First-principles data

At the r²SCAN level, an O atom (bonded to 1 In and 2 Ga; to 1 In, 2 Ga and 1 Zn without the defect; 3.29 Å from the defect) at an O vacancy holding one H (charge +1; as H on metal; the missing O was bonded to 1 In, 1 Ga and 1 Zn; nearest metals In at 2.1 Å, Zn at 2.4 Å, Ga at 3.3 Å, In at 3.5 Å and Zn at 3.7 Å) in low-density a-InGaZnO4 model with ρ = 5.24 g·cm⁻³ (remark: such values missed their lab check; a learned potential made the glass; includes a lasting rearrangement of the glass) shows a nuclear quadrupole coupling constant C_Q of ¹⁷O of 4.08 MHz and a quadrupolar asymmetry of 0.50.